DFT results

| Formula | Symmetry | Case | Method | Vacuum work function [eV] |
|---|---|---|---|---|
| Ru2GeSi(100) slab | P2_1 | 4.8 Å thick film | r2SCAN | 4.54 |